RPBE-D3//r2SCAN+rVV10 run on WF6/a-SiO2 (dried surface, strained exposed Si, 1.4 free OH nm⁻²), coverage 0.69 per nm², reacted: split into WF5 (on O) and F (on Si), 1 W-F bond opened (remark: the same calculation in r2SCAN+rVV10 missed its lab check; one small patch, and a learned potential made the glass; the surface is metastable, as it has a lower form; other products may be lower) finished: reaction energy for chemisorption from the gas, with reaction at the surface (negative = exothermic) = -3.19 eV
rev-vdW-DF2//r2SCAN+rVV10 run on AlHMe2 adsorbed on bare Si(100), with buckled dimers (p(2×2)), coverage 0.85 per nm², reacted: split into AlCH4 (on Si) and CH3 (on Si), 1 Al-C bond opened (remark: the same calculation in r2SCAN+rVV10 missed its lab check; counts from the monomer, though the vapour can be largely dimers; other products may be lower) finished: reaction energy for chemisorption from the gas, with reaction at the surface (negative = exothermic) = -2.73 eV
HSE06-D3//r2SCAN+rVV10 run on MeSO3H adsorbed on amorphous HfO2 with 6.7 OH per nm², coverage 0.84 per nm², reacted: split into CH3SO3 (on Hf) and H (on O), 1 O-H bond opened (remark: not checked against measurements; one small patch, and a learned potential made the glass; other products may be lower) finished: reaction energy for chemisorption from the gas, with reaction at the surface (negative = exothermic) = -2.37 eV
RPBE-D3//r2SCAN+rVV10 run on HI on an initially clean TiO2(101) surface, anatase polymorph, coverage 0.86 per nm², reacted: split into I (on Ti) and H (on O), 1 I-H bond opened (remark: not checked against measurements; other products may be lower) finished: reaction energy for chemisorption from the gas, with reaction at the surface (negative = exothermic) = -0.90 eV
rev-vdW-DF2 run on SiH4 on θ = 0.25 ML O (hcp hollows, 2×2) on Ru(0001), coverage 0.99 per nm², reacted: split into SiH2 (on Ru) and 2 × H (on Ru), 2 Si-H bonds opened (remark: not checked against measurements) finished: reaction energy for chemisorption from the gas, with reaction at the surface (negative = exothermic) = -2.27 eV
rev-vdW-DF2//r2SCAN+rVV10 run on HF adsorbed at the bare (1-102) face of α-Al2O3, coverage 0.82 per nm², reacted: split into F (on Al) and H (on O), 1 F-H bond opened (remark: not checked against measurements) finished: reaction energy for chemisorption from the gas, with reaction at the surface (negative = exothermic) = -2.09 eV